Computed values

[LAK] Ru₃HgC (space group Pm-3m): density of states within about 0.2 eV of the Fermi level = 0.643 states/eV per atom, spin polarisation near the Fermi level = -1.92 %, largest spin moment on one atom = 0.977 μB
[PW91] SnGe (space group Fm-3m) (remark: without LO-TO splitting): highest zone-center phonon frequency = 125 cm-1
[PBEsol] Ge₂TiZrO₆ (space group P4/mmm): volume = 12.4 Å³/atom
[r²SCAN+D3(BJ)] AlB₃N₄ (space group Imm2), under 1.5 GPa: lattice constant a = 2.617 Å, lattice constant b = 26.44 Å, lattice constant c = 4.467 Å, density = 2.480 g/cm³, mean distance to the nearest neighbour = 1.493 Å, shortest distance from B to its first shell of neighbours = 1.398 Å
[PBE] Ta₂Nb₅C₇ (space group C2/m): volume = 11.2 Å³/atom
[PBE] VPBr, 2D sheet: density of states within about 0.2 eV of the Fermi level = 0.855 states/eV per atom, spin polarisation near the Fermi level = -26.48 %, largest spin moment on one atom = 0.227 μB
[PBEsol] Sc2Sb2S3Te3, sheet: calculated band gap = 0.81 eV
[PBEsol] SnSi₂O₆ (space group C2) (remark: doubtful): hole mass (harmonic mean over directions) = 3.089 m_e
[PBEsol] Al₄PAs₃ (space group Pmm2), +0.75% equibiaxial strain in (001) (remark: doubtful): mean electron effective mass = 0.30 m_e
[rev-vdW-DF2] ReTe2 (space group Pa-3): lowest optical phonon at the zone centre (negative if imaginary) = 35.71 cm⁻¹
[HSE06] Cd₄SeSTe₂ (space group Pm), +1.2% equibiaxial strain in (001): calculated smallest direct gap = 0.595 eV
[rigid-ion Morse (force field)] Li₈ZrO₆ (space group R-3): volume = 9.1 Å³/atom